Simulation summary

1. HfC (Fm-3m), F trapped at a vacancy of Hf, F next to 5 Hf and 1 C, host C displaced off the lattice sites: RPBE on rescaled r²SCAN geometries (remark: not checked against measurements; the lone vacancy reconstructs, with host C displaced off the lattice sites) binding energy of interstitial fluorine to the vacancy excluding ZPE (positive for attraction) 5.15 eV, energy released when the vacancy captures an interstitial F atom (positive if exothermic, with r²SCAN zero-point correction) 5.16 eV
2. tetragonal Ta4N5 (I4/m), F bound to the Ta vacancy, F next to 2 Ta and 3 N: PBEsol on rescaled r²SCAN geometries (remark: not checked against measurements) binding energy of interstitial fluorine to the vacancy excluding ZPE (positive for attraction) 1.13 eV, energy released when the vacancy captures an interstitial F atom (positive if exothermic, with r²SCAN zero-point correction) 1.13 eV
3. orthorhombic IrSi (Pnma), F bound to the Ir vacancy, F next to 1 Si and 1 Ir: r²SCAN+rVV10 on rescaled r²SCAN geometries (remark: not checked against measurements) binding energy of interstitial fluorine to the vacancy excluding ZPE (positive for attraction) 2.45 eV, energy released when the vacancy captures an interstitial F atom (positive if exothermic, with r²SCAN zero-point correction) 2.45 eV